DFT results

When alpha-GeTe in No. 160 (carriers: holes) is calculated with PBEsol, with HSE06's band energies, the size of the Seebeck coefficient with 10¹⁸ holes per cm³, by that model is 420 μV/K and the holes' density-of-states mass on HSE06's bands is 0.92 mₑ.